Calculated properties

Compound & System & Method & Remark & Result \\
\hline
clean (111)-oriented Cu$_{2}$O surface & Si atom (bonded to 2 N and 2 C) of intact adsorbed SiMe2(NMe2)2, at a coverage of 0.81/nm² & PBEsol ΔSCF on r2SCAN+rVV10 geometries & not checked against measurements; another termination may be more stable; the surface is metastable, as it has a lower form & XPS chemical shift of Si 2p3/2 relative to silicon bonded to 2 N and 2 C in gaseous BDMADMS 0.66 eV \\
hydroxylated monoclinic HfO2(-111), with 2.3 terminal OH, 2.3 bridging OH and 2.3 H2O per nm² & Si atom (in Cl3Si; bonded to 3 Cl, and to 2 O of the surface) of reacted SiCl4 (split into Cl3Si (on Hf and O) and Cl (with no bond to the surface)), coverage 0.76 per nm² & PBEsol ΔSCF on r2SCAN+rVV10 geometries & not checked against measurements; other products may be lower & XPS chemical shift of Si 2p3/2 vs. Si bonded to 4 Cl in SiCl$_{4}$(g) -2.78 eV \\
clean (100)-oriented TiN surface & Si atom (in SiH3; bonded to 3 H, and to N of the surface) of reacted SiH3Cl (split into SiH3 (on N and Ti) and Cl (on Ti)), at a coverage of 0.86/nm² & PBEsol ΔSCF on r2SCAN+rVV10 geometries & not checked against measurements; other products may be lower & Si 2p3/2 CLS (reference: Si bonded to 3 H and Cl in SiH$_{3}$Cl gas, WF of the adsorbate-free surface added) -3.59 eV \\
bare rutile SnO2(110) & Si atom (in C3H9Si; bonded to 3 C, and to O of the surface) of reacted SiMe3Cl (split into C3H9Si (on O) and Cl (on Sn)), coverage 0.78 per nm² & HSE06 ΔSCF on r2SCAN+rVV10 geometries & not checked against measurements; other products may be lower & ΔBE(Si 2p3/2) vs. Si bonded to 3 C and 1 Cl in Me3SiCl(g) -0.22 eV \\
Ge(100)-(2×1), with one H on each dimer atom & Si atom (in C4H12NSi; bonded to 2 H and N, and to Ge of the surface) of the adsorbed product of the step Ge-H* + SiH2(NEt2)2 → Ge-SiH2(NEt2)* + HNEt2, coverage 0.78 per nm² & HSE06 ΔSCF on r2SCAN+rVV10 geometries & not checked against measurements; the product may have lower forms & ΔE$_{B}$(Si 2p3/2) referenced to Si bonded to 2 H and 2 N in gas-phase SiH2(NEt2)2 -1.21 eV \\
(101) surface of α-cristobalite SiO$_{2}$ with a single-silanol density of 4.9 nm⁻² & Si atom (in H5O3Si2; bonded to 3 H and Si) of the adsorbed product of the step O-SiH2(SiH3)* + O3 → O-SiH(SiH3)(OOOH)* (earlier: Si3H8 binds at O-H and loses SiH3 as SiH4), at a coverage of 0.61/nm² & r2SCAN ΔSCF on r2SCAN+rVV10 geometries & not checked against measurements; the product may have lower forms & Si 2p3/2 core-level shift with respect to Si bound to 3 H and another Si in gaseous Si$_{3}$H$_{8}$ -0.46 eV; initial-state Si 2p3/2 binding energy shift with respect to Si bound to 3 H and another Si in gaseous Si$_{3}$H$_{8}$ 0.12 eV; final-state contribution to the Si 2p3/2 core-level shift relative to Si bonded to 3 H and Si in gas-phase Si$_{3}$H$_{8}$ -0.58 eV \\
bare monoclinic ZrO2(-111) & Si atom (bonded to 4 F, and to O of the surface) of intact adsorbed SiF4, coverage 0.75 per nm² & HSE06 ΔSCF on r2SCAN+rVV10 geometries & not checked against measurements; at best metastable, as a reacted form is lower & XPS chemical shift of Si 2p3/2 vs. Si bonded to 4 F in SiF$_{4}$(g) -3.20 eV \\
bare Cu(100) & Si atom (bonded to 4 H, and to 2 Cu of the surface) of intact adsorbed SiH4, coverage 0.99 per nm² & r2SCAN ΔSCF on r2SCAN+rVV10 geometries & not checked against measurements; at best metastable, as a reacted form is lower & E$_{B}$(Si 2p3/2) + Φ(adsorbate-free surface) − E$_{B}$(Si 2p3/2 of Si bonded to 4 H in gas-phase SiH$_{4}$) -2.40 eV; silicon 2p3/2 chemical shift (initial-state part, relative to silicon bonded to 4 H in SiH$_{4}$ vapour, after adding the work function of the surface without adsorbates) 1.11 eV; final-state (FS) term of the Si 2p3/2 CLS (ref. Si bound to 4 H in SiH$_{4}$ gas, adsorbate-free surface WF added) -3.51 eV \\
clean (0001) surface of hexagonal La$_{2}$O$_{3}$ & Si atom (in ClH2Si; bonded to 2 H and Cl, and to O of the surface) of reacted SiH2Cl2 (split into ClH2Si (on La and O) and Cl (on La)), at a coverage of 0.83/nm² & r2SCAN ΔSCF on r2SCAN+rVV10 geometries & not checked against measurements; other products may be lower; a little less sure, as it converged slowly & Si 2p3/2 core-electron binding energy shift (ΔCEBE) from Si attached to 2 H and 2 Cl in an isolated SiH$_{2}$Cl$_{2}$ molecule -2.38 eV; core-hole screening contribution to the Si 2p3/2 BE shift (referenced to Si with 2 H and 2 Cl bonded neighbors in SiH$_{2}$Cl$_{2}$ vapor) -1.17 eV \\